## S2Sn, atomically thin sheet, -2.4% in-plane biaxial strain
GGA-PBEsol results
mh* (harmonic average over directions): 0.429 m_0
strain energy: 13.96 meV/atom
average in-plane stress σ2D (+ tensile, − compressive): -2.507 N/m

## trigonal PtS2Se2Ti [#164], -1.5% isotropic strain within the (11-20) plane
r2SCAN+rVV10 results
a-axis lattice constant: 3.538 angstrom
lattice constant c: 11.15 angstrom
ρ: 6.324 g/cm³
mean nearest-neighbour distance: 2.459 angstrom
minimum distance from Pt to its nearest neighbors: 2.476 angstrom
maximum first-shell Pt–neighbour separation r_max: 2.483 angstrom

## monoclinic C4MoNb2Ta [#8], applied [100]–[010] shear of +5.4%
GGA-PBEsol results
DOS within ~0.2 eV of EF: 0.308 states/eV per atom
strain energy: 26.62 meV/atom
σ_shear: 14.44 GPa

## hexagonal AuNiSn [#189]
HSE06 results
DOS within ~0.2 eV of EF: 0.429 states/eV per atom

## Ca [I4/mmm]
r2SCAN+rVV10 results
DOS within ~0.2 eV of EF: 1.357 states/eV per atom
mean Fermi speed: 4.065 10⁵ m/s
elastic constant C11: 17.28 GPa
elastic constant C12: 23.98 GPa
elastic constant C13: 14.79 GPa
elastic constant C33: 18.21 GPa

## tetragonal ordered Ni3Sn0.25Si0.75 [#123]
GGA-PBEsol results
remark: without LO-TO splitting
highest phonon wavenumber at q = 0 (without LO–TO splitting): 337 1/cm

## rhombohedral GaN2Y [#166]
GGA-PBEsol results
remark: without LO-TO splitting
highest phonon wavenumber at q = 0 (without LO–TO splitting): 585 1/cm

## rhombohedral Bi2O6RuTi [#166], external pressure of 1.5 GPa
r²SCAN results
cell volume per atom: 12.7 Å³ per atom

## ZnGa3 [Cmmm]
LDA results
DOS within ~0.2 eV of EF: 0.330 states/eV per atom
mean Fermi speed: 12.81 10⁵ m/s

## tetragonal CoHfNbSi2 [#119]
MACE-MPA-0 (machine-learned potential) results
frequency of the lowest Γ-point optical mode (negative values denote imaginary frequencies): -88.22 1/cm

## orthorhombic CdGa2La3Rh2 [#38]
LDA results
remark: without LO-TO splitting
highest phonon wavenumber at q = 0 (without LO–TO splitting): 187 1/cm

## monoclinic Ag2CdSe3SiTe [#8], external pressure of 0.5 GPa
GGA-PBEsol results
a-axis lattice constant: 8.435 angstrom
unit cell dimension b: 8.269 angstrom
lattice constant c: 7.245 angstrom
ρ: 5.748 g/cm³
mean nearest-neighbour distance: 2.443 angstrom